DFT results

* NbReS4 (P-1): r²SCAN+D3(BJ) mean density of states in a window of roughly ±0.4 eV centred on EF 0.303 states/eV per atom
* Al₃Au₂Y₃ (P31m): DFT-LDA mean density of states in a window of roughly ±0.4 eV centred on EF 0.661 states/eV per atom